We ran GGA-PBEsol on MgHgS<sub>2</sub> (P-4m2) (at 2 GPa) and found that its theoretical bandgap energy is 1.16 eV.
When ScMo<sub>5</sub> (C2/m) is calculated with vdW-DF3-opt1, the theoretical bandgap energy is 0.00 eV.
We ran HSEsol on GaAl4PSb4 (R3m) (+3% biaxial strain in the (0001) plane, other dimensions held) and found that its theoretical bandgap energy is 0.58 eV.
When GaGe<sub>2</sub>Sb (I-42d) (at 1.5 GPa) is calculated with r2SCAN+D3(BJ)-ATM+SOC (remark: doubtful: the gap is so narrow that the bands may be crossed or inverted), the theoretical bandgap energy is 0.03 eV.
We ran evGW0@r2SCAN on Mg<sub>2</sub>CdZnTe<sub>4</sub> (Pmm2) (under +1.12% shear between [010] and [100]) and found that its theoretical bandgap energy is 2.82 eV.
We ran HSE on Na<sub>2</sub>CoSnI<sub>6</sub> (R3) (remark: doubtful: the run may have ended in a false, metastable or unconverged electronic or spin state) and found that its theoretical bandgap energy is 0.00 eV.
We ran HSE on TiVAlN (P-6m2) and found that its theoretical bandgap energy is 0.00 eV.
When Hg<sub>4</sub>Br<sub>5</sub>ClI<sub>2</sub> (Fmm2) is calculated with HSE06+D3(BJ), the theoretical bandgap energy is 1.97 eV.